| Formula | Case | Method | Remark | Surface segregation energy from a substitutional site in bulk Cu, solute at its most stable site on either fracture surface (negative if bound) [eV] |
|---|---|---|---|---|
| Si at the Σ13 (510)[001] symmetric tilt grain boundary in fcc Cu | one solute atom per 0.98 nm² | DFT-r2SCAN | not checked against measurements | -0.45 |